1. WZn3N4 (space group Pmn21, #31): PBE (remark: doubtful: it includes the strain energy of another functional's geometry) formation energy -0.24 eV per atom
2. HfVO4 (space group Cmmm), (100) surface, 9.8 Å film: PBEsol mean distance to the nearest neighbour 1.902 Å, distance between the film's outermost nuclei 9.156 Å, shortest distance between two atoms 1.799 Å
3. TaHfS2Te2, two-dimensional crystal: PBEsol work function 4.67 eV
4. B5P3As2 (space group Imm2, #44), substitutional S on the P site (site 2 of 2), 1 of 9 replaced: r2SCAN substitution energy 2.04 eV